crystal, case, functional, remark, segregation energy from its most stable site in bulk Ir (negative if bound) (most stable site) [eV]
"ruthenium at a Σ5 coincidence-site-lattice symmetric tilt boundary in fcc Ir, (310) plane and [001] tilt axis", solute coverage of 1.07 nm⁻², r²SCAN, this method missed its lab check, -0.07